Simulation summary

According to DFT (PBEsol), Ga8PtAg (C222) has an Ag–neighbour distance averaged over the 8 closest atoms of 2.643 Å.